Computed values

- a-HfO2 (6.7 OH/nm²), HfCl4 adsorbed on a full inhibitor layer of p-toluidine (bound by toluidine + OH* → C7H8N* + H2O; 4.2 per nm²), 1.19 nm² slab cell, gas phase at 10 Pa: transition-state theory on r2SCAN+rVV10 (remark: not checked against measurements; one patch of a glass that a learned potential made; with estimated vibrations) log10 of the equilibrium fractional coverage by the intact molecule, ignoring reactions (250 °C) -9.7